DFT results

At the r²SCAN level, OZr<sub>3</sub> (P6<sub>3</sub>22, hexagonal) (r2SCAN structure) shows an average Fermi velocity of 2.57 ×10⁵ m/s. At the r²SCAN level, kotulskite (PdTe) (P63/mmc) (r2SCAN structure) shows an average Fermi velocity of 7.27 ×10⁵ m/s. At the GGA-PBEsol level, PdSb<sub>2</sub> (Pa-3, cubic) (r2SCAN structure) shows an average Fermi velocity of 5.39 ×10⁵ m/s. At the HSE level, SrHg3 (P63/mmc) (r2SCAN structure) shows an average Fermi velocity of 8.83 ×10⁵ m/s.